When a W-on-Ga substitution in gallium antimonide (defect conc. 1E20/cm3, q = +1, 2 unpaired e⁻, excl. free-carrier scattering) is calculated with PBEsol (partly with r2SCAN force constants) + T-matrix and Boltzmann transport (remark: the same calculation in r2SCAN missed its lab check on dopants that give free carriers; the defect's scattering is probably a little low; leaves out scattering by the defect's spin or reorientation; the host's gap nearly or wholly closes in this functional), the κ_lat(200 K) is 19.7 W/(m·K), the κ_lat(400 K) is 11.3 W/(m·K) and the κ_lat(600 K) is 7.83 W/(m·K).

When a Fe-on-C substitution in zinc-blende silicon carbide (charge state +3, 3 unpaired electrons, off-site Fe resembling a vacancy-interstitial pair, free-carrier scattering neglected, defect concentration 1 × 10²⁰ cm⁻³) is calculated with r2SCAN + T-matrix and Boltzmann transport (remark: this method missed its lab check on dopants that give free carriers; the defect's scattering is probably a little low; leaves out scattering by the defect's spin or reorientation; may not be converged in the phonon mesh), the κ_lat(200 K) is 256 W/(m·K), the κ_lat(400 K) is 145 W/(m·K) and the κ_lat(600 K) is 106 W/(m·K).